{"formula": "amorphous In-Ga-Zn-O (In:Ga:Zn = 2:1:2)", "case": "O atom (bonded to 2 Ga and 1 Zn; 3.26 Å from the defect) at interstitial H (charge +1; as a hydroxyl; nearest metals Ga at 2.3 Å, Ga at 2.5 Å, Zn at 2.7 Å, Ga at 3.3 Å and In at 3.3 Å)", "xc": "r²SCAN", "remark": "not checked against measurements; a learned potential made the glass; includes a lasting rearrangement of the glass; without the cell's charged background, about 0.2 eV higher per unit of positive charge; with the core hole its sign may differ", "ΔEB(O 1s, initial state) with respect to the pristine-film O average [eV]": 0.20, "O 1s binding energy shift in the initial-state approximation, relative to the same atom without the defect [eV]": 0.29}
{"formula": "the gas-phase reaction Mg(hfac)2 → Mg(hfac) + hfac", "case": "hfac: hexafluoroacetylacetonato", "xc": "PBE0-D3(BJ)", "initial-state Mg-O bond length for the ligand that is lost [Å]": 1.950, "total Wiberg-Mayer bond order to the dissociating ligand": 0.31, "Q_Bader(L), L = leaving ligand, reactant geometry [e]": -0.89, "vertical bond dissociation energy, electronic energy only [kJ mol⁻¹]": 580}
{"formula": "non-crystalline Ga-Zn oxide of metal composition Ga:Zn = 5:1", "case": "O atom (bonded to 3 Ga; 3.50 Å from the defect) at interstitial H (charge +1; as a hydroxyl; nearest metals Zn at 2.4 Å, Ga at 2.6 Å, Ga at 2.6 Å, Zn at 2.8 Å and Zn at 2.8 Å)", "xc": "HSE06 on r2SCAN geometries", "remark": "such values missed their lab check; a learned potential made the glass", "¹⁷O C_Q [MHz]": 5.01}
{"formula": "a-In-Ga-Zn-O (In:Ga:Zn = 2:1:3) containing an H_i defect", "case": "averaged over sites", "xc": "HSE06 (relaxed in HSE06)", "remark": "a learned potential made the glass; not checked against measurements; leaves out levels buried in the valence band, so may be too shallow; some of its traps are shallow in r2SCAN, and may ionise in a larger cell", "filled Kohn-Sham defect level relative to the conduction band minimum (charge -1, as a hydroxyl beside two trapped electrons) [eV]": -0.84}
{"formula": "tetragonal (P42/nmc) Hf0.5Zr0.5O2 with Al on 6.25% of the cation sites and compensating vacancies on 1.56% of the O sites", "case": "clamped to the polar phase's (001) plane at 0% biaxial strain, in its own lowest orientation, one quasi-random Hf15Zr15Al2O63 cell", "xc": "GGA-PBEsol", "remark": "the same calculation in r2SCAN+rVV10 missed its lab check; the tetragonal cell is distorted, and is tetragonal only on average; functionals disagree widely", "mean strain-clamped static permittivity, electronic plus ionic": 27.7, "out-of-plane static permittivity at fixed strain, fourfold axis in plane": 33.1, "smallest principal component of the clamped static dielectric tensor": 19.1, "intermediate principal static dielectric constant (strain-clamped)": 29.5, "largest principal low-frequency dielectric constant, clamped (fixed strain)": 34.4}
{"formula": "dissociation step *CH2C(O)CC(C)O → *CH2C(C)O + *CCO on the (110) facet of Mo", "xc": "harmonic transition-state theory on RPBE//rev-vdW-DF2", "200 °C forward rate constant, log10(k/s⁻¹)": 10.7, "300 °C forward rate constant, log10(k/s⁻¹)": 11.2, "400 °C forward rate constant, log10(k/s⁻¹)": 11.7, "log10 of the site-normalized backward rate constant in s⁻¹ at unit coverages, 300 °C": 4.1}
{"formula": "gas-phase reaction e + GaH2(AsH3) → AsH3⁺ + GaH2 + 2e", "xc": "ωB97M-V//ωB97X-D3(BJ)", "remark": "not checked against measurements", "thermochemical threshold Eth(0 K) [eV]": 10.00}
{"formula": "aluminum arsenide", "case": "chromium at an interstitial site (Cr(i)), using elemental reference phases for the atomic chemical potentials", "xc": "rev-vdW-DF2 with HSE06 band edges", "remark": "a lower state may be missing; not checked against measurements", "energy of defect formation with the Fermi level at the gap centre [eV]": 2.10, "thermodynamically stable charge state at EF = E_VBM + Eg/2 [e]": 1}
{"formula": "RuCp2 adsorbed on bare bixbyite In2O3(111)", "case": "molecular adsorption, coverage 0.56 nm⁻²", "xc": "HSE06-D3//r2SCAN+rVV10", "remark": "not checked against measurements", "adsorption energy (negative if bound) [eV]": -1.17}
{"formula": "hydroxylated (-111) face of monoclinic-phase HfO2 with singly coordinated OH at 2.3 nm⁻² and bridging OH at 2.3 nm⁻²", "case": "loss peak (mostly the O-H stretch of OH bonded to two Hf) in the infrared difference spectrum (after less before, reacting groups only, field normal to the surface, 20 cm-1 line width) of the step O-H* + O-HfCl3* → (O)2HfCl2* + HCl (earlier: HfCl4 binds at O-H and loses Cl as HCl), 1.3 nm² supercell", "xc": "r2SCAN+rVV10", "remark": "such values missed their lab check in r2SCAN+rVV10; the product may have lower forms", "harmonic frequency ω [cm^-1]": 3787}
{"formula": "amorphous InGaZnO4", "case": "O atom (bonded to 1 In, 2 Ga and 1 Zn; 3.76 Å from the defect) at an O vacancy (charge 0; the missing O was bonded to 1 In, 1 Ga and 1 Zn; nearest metals In at 1.8 Å, Zn at 1.9 Å, Ga at 2.3 Å, In at 2.9 Å and In at 3.5 Å)", "xc": "r²SCAN", "remark": "not checked against measurements; a learned potential made the glass; with the core hole its sign may differ", "ΔEB(O 1s, initial state) with respect to the pristine-film O average [eV]": -0.08, "O 1s binding energy shift in the initial-state approximation, relative to the same atom without the defect [eV]": -0.26}
{"formula": "[Pd(OH)(H2O)3]+ in water", "case": "square-planar geometry, singlet state", "xc": "ωB97M-V/SMD//B3LYP-D4 with no outer waters", "highest occupied orbital eigenvalue εH [eV]": -9.910, "LUMO level (possibly a diffuse orbital) [eV]": -0.256, "continuum-model energy of solvation [kJ mol⁻¹]": -346.9, "μ about the COM [D]": 6.97}
{"formula": "amorphous In-Ga-Zn-O (In:Ga:Zn = 2:2:1)", "case": "O atom (bonded to 5 In at 2.18 to 2.44 Å), pristine, quenched model 2", "xc": "HSE06 on r2SCAN geometries", "remark": "such values missed their lab check; a learned potential made the glass", "¹⁷O C_Q [MHz]": 2.38}
{"formula": "complex of Ti_Mo and a nearby H adatom in unsupported monolayer 2H-MoS2", "xc": "rev-vdW-DF2", "remark": "the same atoms are lower as another defect; a lower bound, as the guest's own compounds aren't counted; not checked against measurements", "formation energy of the uncharged defect under molybdenum-rich conditions, with titanium from hexagonal close-packed titanium and hydrogen from H2 gas [eV]": 0.12, "formation energy of the uncharged defect under sulfur-rich conditions, with titanium from hexagonal close-packed titanium and hydrogen from H2 gas [eV]": -2.56}
{"formula": "loss of Cl⁻ from InCl(NH3) on gas-phase electron attachment to leave neutral In(NH3)", "xc": "CCSD(T)//ωB97X-D3(BJ)", "remark": "not checked against measurements", "thermochemical threshold Eth(0 K) [eV]": 1.01}
{"formula": "bare W(110)", "case": "reaction [C6H4N3]H* + HfCl4 → [C6H4N3]HfCl3* + HCl at a full inhibitor layer of benzotriazole (bound by benzotriazole → C6H5N3*; 2.0 per nm²), 1.48 nm² cell", "xc": "optB88-vdW//r2SCAN+rVV10", "remark": "not checked against measurements", "final-state energy with products adsorbed, relative to reactants at infinite separation [eV]": -0.25, "overall reaction energy, separated reactants to separated products [eV]": 0.24}